r2SCAN+rVV10 run on monoclinic Sc₂Si₅Sb₃ [C2/m, #12] finished: mean atomic volume = 24 Å³/atom
r2SCAN run on Nd2Zr3N3 [C2/m] finished: mean atomic volume = 17 Å³/atom
r2SCAN run on trigonal LaHfFe₂ [P3m1, #156] finished: mean atomic volume = 21 Å³/atom
r2SCAN+U run on Zn6FeRhO9 [P63/mmc] finished: mean atomic volume = 12 Å³/atom